DFT results

| compound | symmetry | system | method | remark | highest zone-center phonon frequency [cm⁻¹] |
|---|---|---|---|---|---|
| F2Lu2OSe | R-3m | on the lattice of La2OSeF2 | SevenNet-l3i5 (machine-learned potential) | without LO-TO splitting | 497 |